- a-Hf₀.₅Zr₀.₅O₂/a-SiO₂ interface with a nearby oxygen vacancy, 0.3 Å into the a-Hf₀.₅Zr₀.₅O₂ from interface 1: r²SCAN (remark: one site in one model; a metastable level in HSE06; the same calculation in HSE06 missed its lab check) thermodynamic charge-state transition energy (+1/0) measured from the valence band top of amorphous Hf₀.₅Zr₀.₅O₂ 1.76 eV